Computed values

## Si(001)-(2×1), bare except at the reaction site, reaction CH2* → CH* + H* (decomposition of an adsorbed fragment; the group's H moves to a surface Si atom that is two bonds from its site) bridging the two atoms of one dimer (Si and Si), 2.36 nm² supercell
transition-state theory on HSE06-D3(BJ)//r2SCAN+rVV10 results
remark: r2SCAN+rVV10 missed its lab check on barriers
log10 of the rate constant of crossing the barrier in s⁻¹ (400 °C): -4.7
log10 of the rate constant of crossing the barrier in s⁻¹ (600 °C): -0.6
log10 of the rate constant of crossing the barrier in s⁻¹ (800 °C): 2.0
log10 of the rate constant of crossing the barrier in s⁻¹ (1000 °C): 3.8